Calculated properties

r2SCAN gives an In atom (bonded to 5 O; 2.95 Å from the defect) at an O vacancy holding two H (charge +2; as one H on metal and a hydroxyl; the missing O was bonded to 2 In and 2 Zn; nearest metals Zn at 1.9 Å, In at 2.1 Å, Zn at 2.6 Å, In at 3.0 Å and In at 3.6 Å) in amorphous InZnO_x (In/Zn = 1/1) (remark: such values missed their lab check, which had only other elements; a learned potential made the glass) an indium-115 quadrupolar coupling C_Q of -104 MHz and an asymmetry parameter η of the electric field gradient tensor of 0.70.
r2SCAN gives an In atom (bonded to 5 O; 3.43 Å from the defect) at an O vacancy holding one H (charge +1; as H on metal; the missing O was bonded to 4 In; nearest metals In at 2.0 Å, In at 2.4 Å, In at 2.4 Å, In at 2.9 Å and In at 3.4 Å) in amorphous InZnO_x (In/Zn = 5/1) (remark: such values missed their lab check, which had only other elements; a learned potential made the glass) an indium-115 quadrupolar coupling C_Q of 193 MHz and an asymmetry parameter η of the electric field gradient tensor of 0.36.
LAK on r²SCAN geometries gives an In atom (bonded to 5 O; to 6 O without the defect; 2.77 Å from the defect) at an O vacancy holding one H (charge +1; as H on metal; the missing O was bonded to 4 In; nearest metals In at 2.1 Å, In at 2.2 Å, In at 2.4 Å, In at 2.8 Å and Zn at 3.7 Å) in amorphous InZnO_x (In/Zn = 2/1) (remark: such values missed their lab check, which had only other elements; a learned potential made the glass; the structure isn't a minimum in HSE06) an indium-115 quadrupolar coupling C_Q of -98 MHz.
HSE06 on r²SCAN geometries gives an In atom (bonded to 5 O; 3.98 Å from the defect) at an O vacancy with one H 3.9 Å away (charge -1; as H on metal; the missing O was bonded to 2 In and 1 Zn; the metals nearest to the vacant site are Ga at 1.1 Å, Zn at 1.8 Å, Zn at 2.0 Å, In at 3.3 Å and Zn at 3.4 Å) in amorphous In-Ga-Zn oxide (In:Ga:Zn = 3:1:1) (remark: such values missed their lab check, which had only other elements; a learned potential made the glass; it may ionize in a larger cell; metals trap two of the electrons, and in HSE06 such forms are almost never as stable as charge +1; the sign means little, as η is near 1) an indium-115 quadrupolar coupling C_Q of -230 MHz.
LAK on r²SCAN geometries gives an In atom (bonded to 6 O at 2.16 to 2.34 Å) in amorphous indium gallium zinc oxide with an atomic ratio of In:Ga:Zn = 2:3:1 (defect-free, melt-quenched sample 3) (remark: such values missed their lab check, which had only other elements; a learned potential made the glass) an indium-115 quadrupolar coupling C_Q of 98 MHz.
LAK on r²SCAN geometries predicts that an In atom (bonded to 6 O; 3.10 Å from the defect) at interstitial H (charge +1; as a hydroxyl; nearest metals In at 2.4 Å, In at 2.6 Å, Ga at 2.8 Å, In at 2.8 Å and In at 3.0 Å) in amorphous InGaO_x (In/Ga = 3/1) (remark: such values missed their lab check, which had only other elements; a learned potential made the glass; includes a lasting rearrangement of the glass) has an indium-115 quadrupolar coupling C_Q of -374 MHz.